DFT results

Crystal & Space group & Theory & Electron effective mass [m0] \\
\hline
NbSeI & No. 216 & r2SCAN meta-GGA & 3.05 \\
K2Hg3Se4 & Ibam & r2SCAN+rVV10 & 0.22 \\
NbHS$_2$ & No. 194 & r2SCAN+D4 & 0.79 \\
Tl2ZnSe2S2 & C2 & r2SCAN meta-GGA & 0.11 \\
IrTe6Cl3 & R-3c & r2SCAN+D4 & 0.70 \\
CaNb$_2$O$_4$ & No. 57 & r2SCAN meta-GGA & 1.23 \\
spinel HgIn$_2$S$_4$ & - & r2SCAN+rVV10 & 0.10 \\
KY$_2$InTe$_4$ & No. 166 & r2SCAN+rVV10 & 0.61 \\